First-principles data

formula & symmetry & functional & remark & energy of formation [eV per atom] \\
\hline
Ti$_{4}$FeRu$_{3}$Al$_{8}$ & P-43m, No. 215 & WC & doubtful: it includes the strain energy of another functional's geometry & -0.51 \\